We ran r²SCAN+U+rVV10 on MnTl₃K₃Br₈ (space group R-3m, No. 166) and found that its Curie–Weiss temperature is -1.4 K. We ran r²SCAN+U+rVV10 on Fe7Sb10O18Cl8 (space group P-1) and found that its Curie–Weiss temperature is -2.0 K. We ran r²SCAN+rVV10 on C₂₈H₂₆Mn₂N₄O₁₀ (space group P-1, No. 2) and found that its Curie–Weiss temperature is 1.1 K. When VSn₂F₈ (space group C2/m, No. 12) is calculated with r²SCAN+U+rVV10, the Curie–Weiss temperature is 0.77 K.